{"compound": "α-PbO2-type TiO2", "method": "r2SCANh", "net magnetization [Bohr magnetons per atom]": 0.0}
{"compound": "rhombohedral GaCdSbS", "space_group": "R3m", "method": "AMSET without the carriers' screening of phonons (r2SCAN's bands fitted to HSE06's, with spin-orbit coupling)", "ratio of POP to total scattering rate for holes in the pristine crystal at T = 600 K [%]": 92, "best-to-worst-axis S²σ ratio at 600 K from AMSET, at the hole concentration that maximises the best-axis S²σ": 26.0, "AMSET best-axis power factor S²σ at optimal hole doping at 600 K [μW/(cm K²)]": 13.3, "hole conductivity σp from AMSET (10¹⁹ holes/cm³, 600 K) [S/cm]": 126, "AMSET-calculated mobility at 600 K for a hole concentration of 10¹⁹ cm⁻³ [cm²/Vs]": 79}
{"compound": "Rb3ErO3", "space_group": "C2/m", "method": "r2SCAN+rVV10", "E_form [eV atom⁻¹]": -2.2}
{"compound": "trigonal titanium vanadium carbide TiV2C3", "space_group": "P-3m1", "method": "phonons alone in PBEsol, at 300 K", "300 K mean free path of conduction electrons [nm]": 3.3}